Simulation summary

Calculations on Ir2PtPd (P4/mmm) with mBEEF yield a computed band-gap energy of 0.00 eV. Calculations on BaMn2Al2 (I4/mmm) with DFT-HSE06 (remark: without LO-TO splitting) yield a highest Γ-point phonon frequency of 260 cm^-1. With SevenNet-0 (machine-learned potential), we obtain for Cu2NI (#187) (remark: without LO-TO splitting) a highest Γ-point phonon frequency of 728 cm^-1. Calculations on γ-InSe (R3m) (+2% uniaxial strain along [1-100]) with HSE06+D3 yield an average strain perpendicular to the loading direction of -0.553 %.